Simulation summary

* β-silicon nitride, P_Si–O_i complex, charge 0, spin 1/2, about Cs symmetry, nucleus: N with 3 Si at 1.74 to 1.75 Å, 2.8 Å from the atom with the most spin, mean of 2 alike: DD-PBE0 on HSE06 geometries isotropic ¹⁴N hfcc 5.82 MHz, b(¹⁴N) in A∥ = a + 2b 3.67 MHz, ¹⁴N quadrupole coupling constant e²qQ/h -1.89 MHz, atomic spin population (Voronoi partitioning) 0.062 electrons
* alpha-gallium(III) nitride, F_i–F_i complex, charge -1, spin 1/2, about Cs symmetry, nucleus: N with 4 Ga at 1.92 to 1.97 Å, 2.69 Å from the atom with the most spin, mean of 2 alike: r2SCAN on HSE06 geometries (remark: in a test radical the isotropic part was over 25% off the all-electron value) isotropic ¹⁴N hfcc 10.4 MHz, b(¹⁴N) in A∥ = a + 2b 2.99 MHz
* wurtzite aluminum nitride (P6_3mc), Cl_N, charge -1, spin 1/2, about Cs symmetry, nucleus: N with 4 Al at 1.87 to 1.92 Å, 3.65 Å from the atom with the most spin, mean of 2 alike: DD-PBE0 on HSE06 geometries isotropic ¹⁴N hfcc 14.2 MHz, b(¹⁴N) in A∥ = a + 2b 1.17 MHz, ¹⁴N quadrupole coupling constant e²qQ/h 0.29 MHz, atomic spin population (Voronoi partitioning) 0.031 electrons
* Si2N2O (Cmc21), Zn on Si's site, charge -1, spin 1/2, about C1 symmetry, nucleus: N with 2 Si at 1.65 to 1.67 Å and 1 Zn at 1.93 Å, 3.02 Å from the atom with the most spin: PBEsol on HSE06 geometries isotropic ¹⁴N hfcc 15.8 MHz, b(¹⁴N) in A∥ = a + 2b 4.54 MHz, ¹⁴N quadrupole coupling constant e²qQ/h -1.90 MHz, atomic spin population (Voronoi partitioning) 0.093 electrons